DFT results

compound & system & functional & remark & result \\
\hline
non-crystalline SiC hydrogenated to 42 at.% H (cell formula Si40C44H60) & reaction Si-C + HBr → Si-Br + H-C of one molecule with one Si-C bond, averaged over 3 representative bonds & PBE0-D3(BJ) on r2SCAN+rVV10 geometries & barely checked against measurements; the glass is a bond-switching model; probably about 0.2 eV too low, to judge by coupled cluster on molecules; many such bonds gave no path; at some sites a higher saddle may lie on the way & TS energy (relative to the isolated molecule and bare glass) 2.33 eV; energy barrier relative to the most stable pre-reaction complex at the bond 1.06 eV \\
amorphous SiOCN with 11% H (modelled as Si40O40N18C10H14) & reaction Si-C + HCl → Si-Cl + H-C of one molecule with one Si-C bond, at one 1.88 Å bond picked as typical, with the attacked Si bonded to 2 O and 2 C, and the leaving C to 2 H and 2 Si at angles of 106°, 107° and 120° to the bond & r2SCAN on r2SCAN+rVV10 geometries & barely checked against measurements; the glass is a bond-switching model; probably about 0.2 eV too low, to judge by coupled cluster on molecules & TS energy (relative to the isolated molecule and bare glass) 1.85 eV; energy barrier relative to the most stable pre-reaction complex at the bond 2.05 eV \\
WO3 in non-crystalline form & reaction W-O + HF → W-F + H-O of one molecule with one W-O bond, at one 1.71 Å bond picked for a low transition state, with the attacked W bonded to 5 O, and the leaving O to 1 W & r2SCAN+rVV10 & barely checked against measurements; a learned potential made the glass; its cells are open ones, with large voids; probably about 0.2 eV too low, to judge by coupled cluster on molecules; the search is unsure in glasses with a metal; the attacked bond doesn't fully break; a higher saddle may lie on the way & TS energy (relative to the isolated molecule and bare glass) -0.51 eV; energy barrier relative to the most stable pre-reaction complex at the bond 0.06 eV \\
hydrogenated amorphous SiCN with 21 atomic percent hydrogen (simulated as Si46N32C26H28) & reaction Si-H + HCl → Si-Cl + H2 of one molecule with one Si-H bond, local environment of one typical 1.49 Å bond: 1 H, 1 N and 2 C around the attacked Si, 1 Si on the leaving H & r2SCAN on r2SCAN+rVV10 geometries & barely checked against measurements; the glass is a bond-switching model; other bonds change too; this glass's gap and easiest reactions may be those of defects; probably about 0.2 eV too low, to judge by coupled cluster on molecules & TS energy (relative to the isolated molecule and bare glass) 1.60 eV; energy barrier relative to the most stable pre-reaction complex at the bond 0.54 eV \\
As2Se3 in non-crystalline form & reaction As-As + HCl → As-Cl + H-As of one molecule with one As-As bond, averaged over 3 representative bonds & rev-vdW-DF2 on r2SCAN+rVV10 geometries & barely checked against measurements; a learned potential made the glass; probably about 0.2 eV too low, to judge by coupled cluster on molecules; many such bonds gave no path; at some sites the attacked bond doesn't fully break & TS energy (relative to the isolated molecule and bare glass) 0.97 eV; energy barrier relative to the most stable pre-reaction complex at the bond 1.10 eV \\
amorphous La2Si2O7 & reaction La-O + NH3 → La-NH2 + H-O of one molecule with one La-O bond, at one 2.43 Å bond picked as typical, with the attacked La bonded to 8 O, and the leaving O to 1 Si and 2 La at angles of 108° and 157° to the bond & r2SCAN on r2SCAN+rVV10 geometries & barely checked against measurements; a learned potential made the glass; other bonds change too; probably about 0.2 eV too low, to judge by coupled cluster on molecules; the search is unsure in glasses with a metal; includes a lasting rearrangement of the glass; a higher saddle may lie on the way & TS energy (relative to the isolated molecule and bare glass) 1.60 eV \\
GeSe in non-crystalline form & reaction Ge-Ge + H2S → Ge-SH + H-Ge of one molecule with one Ge-Ge bond, representative 2.6 Å Ge–Ge bond, attacked Ge with 3 Se + 1 Ge neighbours, leaving Ge with 2 Se + 1 Ge at 94° and 103° to the bond & PBE0-D3(BJ) on r2SCAN+rVV10 geometries & barely checked against measurements; a learned potential made the glass; probably about 0.2 eV too low, to judge by coupled cluster on molecules; the attacked bond doesn't fully break & TS energy (relative to the isolated molecule and bare glass) 1.88 eV \\
a-Si2N2O with coverages of 1.7 nm⁻² for NH2, 3.4 nm⁻² for OH and 3.4 nm⁻² for NH & etch step (*N)(*O)2Si(NH2) + HF(g) + NH3(g) → (*O)2SiF(NH2) + *NH + NH3(g) (HF breaking the Si-N back bond, with NH3 as the proton's relay), central Si with r(Si–O) = 1.63, 1.64 Å and r(Si–N) = 1.71, 1.72 Å before reaction, scissile bond 1.72 Å, A_cell = 1.18 nm² & HSE06-D3(BJ)//r2SCAN+rVV10 & r2SCAN+rVV10 missed its lab check on barriers; a higher saddle may lie on the way; its edge-sharing tetrahedra may be unusually reactive; one patch of a glass that a learned potential made; one site of one small amorphous model; the surface is metastable, as it has a lower form & barrier height relative to the separated reactants -0.20 eV; energy barrier for the reverse reaction, starting from an intermediate 1.00 eV \\
amorphous GeSe2 & reaction Ge-Se + HF → Ge-F + H-Se of one molecule with one Ge-Se bond, at one 2.56 Å bond picked for a low transition state, with the attacked Ge bonded to 2 Se, and the leaving Se to 2 Ge at an angle of 111° to the bond & rev-vdW-DF2 on r2SCAN+rVV10 geometries & barely checked against measurements; a learned potential made the glass; other bonds change too; probably about 0.2 eV too low, to judge by coupled cluster on molecules & TS energy (relative to the isolated molecule and bare glass) 0.33 eV; energy barrier relative to the most stable pre-reaction complex at the bond 0.41 eV \\
amorphous sp²-bonded BN & reaction B-N + HCl → B-Cl + H-N of one molecule with one B-N bond, at one 1.44 Å bond picked as typical, with the attacked B bonded to 3 N, and the leaving N to 3 B at angles of 110° and 119° to the bond & PBE0-D3(BJ) on r2SCAN+rVV10 geometries & barely checked against measurements; the glass is a bond-switching model; probably about 0.2 eV too low, to judge by coupled cluster on molecules; the highest of 2 saddles; a higher saddle may lie on the way & TS energy (relative to the isolated molecule and bare glass) 2.10 eV; energy barrier relative to the most stable pre-reaction complex at the bond 1.84 eV \\
GeS2 in non-crystalline form & reaction S-S + H2O → S-OH + H-S of one molecule with one S-S bond, averaged over 3 representative bonds & r2SCAN+rVV10 & barely checked against measurements; a learned potential made the glass; probably about 0.2 eV too low, to judge by coupled cluster on molecules; many such bonds gave no path & TS energy (relative to the isolated molecule and bare glass) 2.48 eV; energy barrier relative to the most stable pre-reaction complex at the bond 2.84 eV \\
HfAl2O5 in non-crystalline form & reaction Al-O + H2 → Al-H + H-O of one molecule with one Al-O bond, one typical scissile bond of 1.79 Å, first coordination shell of the attacked Al: 4 O, of the leaving O: 2 Al, 2 Hf at 107°, 109° and 110° from the bond & rev-vdW-DF2 on r2SCAN+rVV10 geometries & barely checked against measurements; a learned potential made the glass; other bonds change too; probably about 0.2 eV too low, to judge by coupled cluster on molecules; the search is unsure in glasses with a metal; the attacked bond doesn't fully break & TS energy (relative to the isolated molecule and bare glass) 2.69 eV; energy barrier relative to the most stable pre-reaction complex at the bond 1.02 eV \\
amorphous ZnSnO3 & reaction Zn-O + H2O → Zn-OH + H-O of one molecule with one Zn-O bond, at one 2.06 Å bond picked as typical, with the attacked Zn bonded to 5 O, and the leaving O to 2 Sn and 2 Zn at angles of 104°, 109° and 110° to the bond & r2SCAN+rVV10 & barely checked against measurements; a learned potential made the glass; other bonds change too; probably about 0.2 eV too low, to judge by coupled cluster on molecules; the search is unsure in glasses with a metal; the highest of 2 saddles; the H passes by way of another atom; the energy may include a settling of the glass; a higher saddle may lie on the way & TS energy (relative to the isolated molecule and bare glass) 1.24 eV \\
LaF3(0001) & ligand transfer F* + SiF2Cl2 → Cl* + SiF3Cl, which hands Cl to a top La atom (originally bonded to 9 F), 1.33 nm² cell & RPBE//r2SCAN+rVV10 & r2SCAN+rVV10 missed its lab check on barriers; a higher saddle may lie on the way; other bonds change too; the saddle covers only a later part of the step & TS energy relative to separated reactants 0.58 eV \\
TeO2 in non-crystalline form & reaction Te-O + H2O → Te-OH + H-O of one molecule with one Te-O bond, attack on the Te of an TeO4 unit at one 2.11 Å bond chosen for a low saddle point, leaving O shared by 2 Te with a bridging angle of 125° & PBE0-D3(BJ) on r2SCAN+rVV10 geometries & barely checked against measurements; a learned potential made the glass; other bonds change too; probably about 0.2 eV too low, to judge by coupled cluster on molecules & TS energy (relative to the isolated molecule and bare glass) 0.14 eV; energy barrier relative to the most stable pre-reaction complex at the bond 0.66 eV \\
a-SiOₓ (x = 1.5, Si44O66 model) & reaction Si-O + HCl → Si-Cl + H-O of one molecule with one Si-O bond, lowest of all such bonds tested & PBE0-D3(BJ) on r2SCAN+rVV10 geometries & barely checked against measurements; the glass is a bond-switching model; probably about 0.2 eV too low, to judge by coupled cluster on molecules & TS energy (relative to the isolated molecule and bare glass) 0.23 eV \\
amorphous Ga2O3 & reaction Ga-O + NH3 → Ga-NH2 + H-O of one molecule with one Ga-O bond, mean over 3 typical bonds & rev-vdW-DF2 on r2SCAN+rVV10 geometries & barely checked against measurements; a learned potential made the glass; probably about 0.2 eV too low, to judge by coupled cluster on molecules; the search is unsure in glasses with a metal; at some sites the attacked bond doesn't fully break; a higher saddle may lie on the way; at some sites it includes a lasting rearrangement of the glass & TS energy (relative to the isolated molecule and bare glass) 2.33 eV \\
organosilicate glass (SiCOH) with one methyl group to three Si (modelled as Si30C10O55H30) & reaction Si-O + HBr → Si-Br + H-O of one molecule with one Si-O bond, at one 1.63 Å bond picked for a low product, with the attacked Si bonded to 3 O and 1 C, and the leaving O to 2 Si at an angle of 151° to the bond & r2SCAN+rVV10 & barely checked against measurements; the glass is a bond-switching model; probably about 0.2 eV too low, to judge by coupled cluster on molecules & TS energy (relative to the isolated molecule and bare glass) 1.00 eV; energy barrier relative to the most stable pre-reaction complex at the bond 0.94 eV \\
TiO2 in non-crystalline form & reaction Ti-O + H2S → Ti-SH + H-O of one molecule with one Ti-O bond, single typical site: bond length 1.96 Å, Ti under attack with 6 O neighbors, departing O with 3 Ti neighbors and angles to the bond of 99° and 102° & rev-vdW-DF2 on r2SCAN+rVV10 geometries & barely checked against measurements; a learned potential made the glass; other bonds change too; probably about 0.2 eV too low, to judge by coupled cluster on molecules; the search is unsure in glasses with a metal; the attacked bond doesn't fully break & TS energy (relative to the isolated molecule and bare glass) 3.27 eV; energy barrier relative to the most stable pre-reaction complex at the bond 0.75 eV \\
amorphous Si3N4 functionalized with NH2 (4.3/nm²) and NH (4.3/nm²) & etch step (*N)2(*NH)Si(NH2) + HF(g) + NH3(g) → (*N)(*NH)SiF(NH2) + *NH + NH3(g) (HF breaking the Si-N back bond (to *N), with NH3 as the proton's relay), reaction site: Si, initial bonds to N: 1.71, 1.71, 1.81 and 1.85 Å, bond broken: 1.81 Å, cell area: 1.16 nm² & rev-vdW-DF2//r2SCAN+rVV10 & r2SCAN+rVV10 missed its lab check on barriers; a lower path may exist; its edge-sharing tetrahedra may be unusually reactive; one patch of a glass that a learned potential made; one site of one small amorphous model; the surface is metastable, as it has a lower form & barrier height relative to the separated reactants 0.46 eV; ΔE‡_rev (adsorbed products → TS) 0.72 eV \\
B/P co-doped amorphous silica (3 B and 2 P per 14 Si, Si28B6P4O75 supercell) & reaction P=O + H2 → P(H)-OH of one molecule with one P=O bond, averaged over 3 representative bonds & r2SCAN on r2SCAN+rVV10 geometries & barely checked against measurements; the glass is a bond-switching model; probably about 0.2 eV too low, to judge by coupled cluster on molecules & TS energy (relative to the isolated molecule and bare glass) 2.25 eV; energy barrier relative to the most stable pre-reaction complex at the bond 2.14 eV \\
a-SiOₓ (x = 1.75, Si40O70 model) & reaction Si-O + H2 → Si-H + H-O of one molecule with one Si-O bond, attack on Si bonded to 4 O, cleaving one 1.63 Å bond to O that bridges 2 Si at 139°, site chosen for low product energy & r2SCAN on r2SCAN+rVV10 geometries & barely checked against measurements; the glass is a bond-switching model; probably about 0.2 eV too low, to judge by coupled cluster on molecules & TS energy (relative to the isolated molecule and bare glass) 2.38 eV; energy barrier relative to the most stable pre-reaction complex at the bond 2.39 eV \\
Hf2Si2O5N2 in non-crystalline form & reaction Hf-O + NH3 → Hf-NH2 + H-O of one molecule with one Hf-O bond, lowest of all such bonds tested & r2SCAN+rVV10 & barely checked against measurements; a learned potential made the glass; probably about 0.2 eV too low, to judge by coupled cluster on molecules; the search is unsure in glasses with a metal; includes a lasting rearrangement of the glass & TS energy (relative to the isolated molecule and bare glass) -0.35 eV \\
HfSiO4 in non-crystalline form & reaction Hf-O + CH3OH → Hf-OCH3 + H-O of one molecule with one Hf-O bond, one site selected for low TS energy, d(Hf–O) = 1.98 Å, ∠Hf–O–Si = 142°, attacked Hf with 6 O neighbors, leaving O with 1 Si and 1 Hf & PBE0-D3(BJ) on r2SCAN+rVV10 geometries & barely checked against measurements; a learned potential made the glass; other bonds change too; probably about 0.2 eV too low, to judge by coupled cluster on molecules; the search is unsure in glasses with a metal; the attacked bond doesn't fully break; a higher saddle may lie on the way & TS energy (relative to the isolated molecule and bare glass) -0.43 eV; energy barrier relative to the most stable pre-reaction complex at the bond 0.39 eV \\
Al2SiO5 in non-crystalline form & reaction Al-O + NH3 → Al-NH2 + H-O of one molecule with one Al-O bond, attack on the Al of an AlO4 unit at one 1.7 Å bond chosen for a low saddle point, leaving O shared by 2 Al with a bridging angle of 126° & r2SCAN on r2SCAN+rVV10 geometries & barely checked against measurements; a learned potential made the glass; other bonds change too; probably about 0.2 eV too low, to judge by coupled cluster on molecules; the search is unsure in glasses with a metal; the attacked bond doesn't fully break & TS energy (relative to the isolated molecule and bare glass) 0.12 eV \\
hydroxylated monoclinic HfO2(-111), with 2.3 terminal OH, 2.3 bridging OH and 2.3 H2O per nm² & reaction O-H* + MgCp2 → O-Mg(C5H5)* + CpH (first ligand exchange), 1.31 nm² cell & r2SCAN+rVV10 & this method missed its lab check on barriers; a higher saddle may lie on the way & transition state energy with respect to the isolated reactants -0.91 eV; ΔE‡_rev (adsorbed products) 0.77 eV \\
clean Si(111)-2×2 with adatoms & reaction P(SiH3)3(g) → P(SiH3)2* + SiH3* (dissociative adsorption; P(SiH3)2 goes to the Si adatom and SiH3 to the Si rest atom) at an adatom and the nearest rest atom (bare Si and bare Si), 1.54 nm² cell & HSE06-D3(BJ)//r2SCAN+rVV10 & r2SCAN+rVV10 missed its lab check on barriers; a spin crossing wasn't calculated & transition state energy with respect to the isolated reactants -1.31 eV; Ea,rev 1.53 eV \\
BSG (Si30B8O72, B:Si = 4:15) & reaction Si-O + H2 → Si-H + H-O of one molecule with one Si-O bond, lowest of all such bonds tested & r2SCAN on r2SCAN+rVV10 geometries & barely checked against measurements; the glass is a bond-switching model; probably about 0.2 eV too low, to judge by coupled cluster on molecules & TS energy (relative to the isolated molecule and bare glass) 2.20 eV \\
fluorinated wurtzite ZnO(10-10), with 11.9 F per nm² & ligand transfer F* + ZrCl4 → Cl* + ZrFCl3, which hands Cl to a top Zn atom (originally bonded to 4 F and 1 O), 1.34 nm² cell & RPBE//r2SCAN+rVV10 & r2SCAN+rVV10 missed its lab check on barriers; a higher saddle may lie on the way; the surface is metastable, as it has a lower form & TS energy relative to separated reactants 0.25 eV; barrier for the reverse step, starting from the adsorbed products 0.19 eV \\
diamond (111) (H-terminated apart from the reacting site) & reaction B(CH3)3(g) → B(CH3)2* + CH3* (dissociative adsorption) at two neighbouring top atoms (bare C and bare C), in-plane supercell area 0.88 nm² & r2SCAN+rVV10 & this method missed its lab check on barriers; a spin crossing wasn't calculated; a structure isn't fully relaxed; its electronic state is in doubt & transition state energy with respect to the isolated reactants 0.02 eV \\
InGaZnO4 in non-crystalline form & reaction Zn-O + H2 → Zn-H + H-O of one molecule with one Zn-O bond, one typical scissile bond of 2.06 Å, first coordination shell of the attacked Zn: 5 O, of the leaving O: 2 Zn, 2 In at 84°, 115° and 138° from the bond & PBE0-D3(BJ) on r2SCAN+rVV10 geometries & barely checked against measurements; a learned potential made the glass; probably about 0.2 eV too low, to judge by coupled cluster on molecules; the search is unsure in glasses with a metal; reducing the cations instead may be far more favourable & TS energy (relative to the isolated molecule and bare glass) 1.48 eV; energy barrier relative to the most stable pre-reaction complex at the bond 0.98 eV \\
CaMgSi2O6 in non-crystalline form & reaction Mg-O + NH3 → Mg-NH2 + H-O of one molecule with one Mg-O bond, at one 2.01 Å bond picked for a low transition state, with the attacked Mg bonded to 4 O, and the leaving O to 1 Si, 2 Mg and 1 Ca at angles of 87°, 113° and 126° to the bond & r2SCAN on r2SCAN+rVV10 geometries & barely checked against measurements; a learned potential made the glass; other bonds change too; probably about 0.2 eV too low, to judge by coupled cluster on molecules; the search is unsure in glasses with a metal & TS energy (relative to the isolated molecule and bare glass) 1.15 eV; energy barrier relative to the most stable pre-reaction complex at the bond 1.39 eV \\